orthorhombic Mg₂OSe (space group Pmmn) by r2SCAN => electron effective mass along [010] 0.21 m_e, electron effective mass along [100] 0.26 m_e, electron effective mass along c 0.40 m_e
tetragonal Nb₄Pt₅Sn₅ (space group I-4) by r2SCAN => energy above the ground-state hull 0.0 meV atom⁻¹, E_coh 5.64 eV atom⁻¹, theoretical density 10.68 g/cc, SOC-corrected formation energy -0.606 eV atom⁻¹